According to PBEsol (partly with r2SCAN force constants) + T-matrix and Boltzmann transport, Ta$_{In}$ in rhombohedral indium gallium zinc oxide (R3m, No. 160) (ordered model, charge +2, no free-carrier scattering, 1e20 defects/cm³) (remark: the same calculation in r2SCAN missed its lab check on dopants that give free carriers; the defect's scattering is probably a little low; the real, disordered material conducts heat much less well) has a mean phonon-defect scattering rate (1.5 THz) of 6.1 ns⁻¹.

According to PBEsol (partly with r2SCAN force constants) + T-matrix and Boltzmann transport, Si on O's site in bixbyite In2O3 (Ia-3) (charge +4, Si relaxed off the site, like an interstitial beside a vacancy, no free-carrier scattering, 1e20 defects/cm³) (remark: the same calculation in r2SCAN missed its lab check on dopants that give free carriers; the defect's scattering is probably a little low) has a mean phonon-defect scattering rate (0.5 THz) of 1.7 ns⁻¹, a mean phonon-defect scattering rate (1 THz) of 45 ns⁻¹, a mean phonon-defect scattering rate (1.5 THz) of 310 ns⁻¹, a mean phonon-defect scattering rate (2 THz) of 240 ns⁻¹, a mean phonon-defect scattering rate (3 THz) of 200 ns⁻¹ and a mean phonon-defect scattering rate (4 THz) of 170 ns⁻¹.

At the r2SCAN + T-matrix and Boltzmann transport level, Ba$_{C}$ in 4H-silicon carbide (4H polytype, hexagonal (h) C site, charge +2, 2 unpaired electrons, no free-carrier scattering, 1e20 defects/cm³) (remark: this method missed its lab check on dopants that give free carriers; the defect's scattering is probably a little low; leaves out scattering by the defect's spin or reorientation) shows a mean phonon-defect scattering rate (2 THz) of 7.4 ns⁻¹, a mean phonon-defect scattering rate (3 THz) of 780 ns⁻¹, a mean phonon-defect scattering rate (4 THz) of 41 ns⁻¹, a mean phonon-defect scattering rate (6 THz) of 43 ns⁻¹, a mean phonon-defect scattering rate (8 THz) of 120 ns⁻¹ and a mean phonon-defect scattering rate (12 THz) of 180 ns⁻¹.